DFT (r2SCAN) run on Nb2 O6 Ru1 (Pbcn) finished: net moment = 0.00 μB/atom
DFT (r2SCAN) run on V1 Zn2 (I4/mmm) finished: net moment = 0.00 μB/atom
DFT (r2SCAN) run on vanadium nitride (R-3m) finished: net moment = 0.00 μB/atom
r2SCAN+U run on Ir2 Ni1 O5 (Cm) (remark: the magnetic order is undecided) finished: net moment = 0.00 μB/atom